Simulation summary

Formula	Space group	System	Theory	Remark	Result
α-Ge	-	Ir at a substitutional site, charge state q = 0, spin S = 1/2	r2SCAN + T-matrix and Boltzmann transport	this method missed its lab check; leaves out scattering by the defect's spin or reorientation	lattice thermal conductivity κL (300 K, 1e17 defects/cm³) 60.2 W/mK; κph (T = 300 K, n_def = 1 × 10¹⁸ cm⁻³) 58.6 W/mK; lattice heat conductivity for 1 × 10¹⁹ defects per cubic centimeter at room temperature 50.0 W/mK; κph (T = 300 K, N_def = 1 × 10²⁰ cm⁻³) 29.5 W/mK; κL at room temperature with 1 × 10²¹ defects/cm³ 10.8 W/mK
cubic ZnSe	-	C dopant on a Se site, defect charge -2, carrier-phonon scattering not included	HSE06 (partly with r2SCAN force constants) + T-matrix and Boltzmann transport	the same calculation in r2SCAN missed its lab check on dopants that give free carriers; the defect's scattering is probably a little low	lattice thermal conductivity κL (300 K, 1e17 defects/cm³) 17.5 W/mK; κph (T = 300 K, n_def = 1 × 10¹⁸ cm⁻³) 17.4 W/mK; lattice heat conductivity for 1 × 10¹⁹ defects per cubic centimeter at room temperature 16.7 W/mK; κph (T = 300 K, N_def = 1 × 10²⁰ cm⁻³) 13.2 W/mK; κL at room temperature with 1 × 10²¹ defects/cm³ 6.98 W/mK
diamond cubic Si	Fd-3m	K on Si's site, neutral, 1 unpaired electron, K relaxed off the site	PBEsol (partly with r2SCAN force constants) + T-matrix and Boltzmann transport	the same calculation in r2SCAN missed its lab check; leaves out scattering by the defect's spin or reorientation; rough, as it's largely extrapolated to long waves; from a small supercell, whose images affect the defect strongly; rough, as an atom is too loosely held to be harmonic; rough, as it relaxed to another structure than r2SCAN's; that move may be an artifact of one k-point; sensitive to a small gap between the defect's levels	κL at room temperature with 1 × 10²¹ defects/cm³ 12.0 W/mK
wurtzite GaN	-	Pd dopant on a Ga site, neutral defect with 3 unpaired electrons, directionally averaged	PBEsol (partly with r2SCAN force constants) + T-matrix and Boltzmann transport	the same calculation in r2SCAN missed its lab check; leaves out scattering by the defect's spin or reorientation	lattice thermal conductivity κL (300 K, 1e17 defects/cm³) 224 W/mK; κph (T = 300 K, n_def = 1 × 10¹⁸ cm⁻³) 220 W/mK; lattice heat conductivity for 1 × 10¹⁹ defects per cubic centimeter at room temperature 193 W/mK; κph (T = 300 K, N_def = 1 × 10²⁰ cm⁻³) 116 W/mK; κL at room temperature with 1 × 10²¹ defects/cm³ 46.7 W/mK